formula	theory	remark	solute segregation energy from the preferred site in bulk rhodium (negative for binding) [eV]
N diffusion along the Σ7 (321)[-111] symmetric tilt grain boundary in fcc Rh	r²SCAN	this method missed its lab check	-0.94